Computed values

When the band of the Si-O stretch of OH bonded to Si (mixed with the bend of OH bonded to Si; the lower in wavenumber of 2 such; one mode per cell) at the reacting site after the step O-H* + MoCl5 → O-MoCl4* + HCl on α-cristobalite SiO2(101) slab bearing 4.9 single silanols (≡Si-OH) per square nanometer of surface (1.6 nm² cell) is calculated with r²SCAN+rVV10 (remark: not checked against measurements; the product may have lower forms), the infrared intensity I⊥ (per cell, field perpendicular to the surface plane) is 27 km/mol.
We ran rev-vdW-DF2 on the band of the Si-H stretch of SiH bonded to three Si (one mode per cell) at the reacting site after the step Ge2H6(g) → Ge2H5* + H* (at the two atoms of one dimer (bare Si and bare Si)) on otherwise H-covered Si(001)-2×1 (2.4 nm² cell) (remark: not checked against measurements; the product may have lower forms) and found that its infrared intensity I⊥ (per cell, field perpendicular to the surface plane) is 33 km/mol.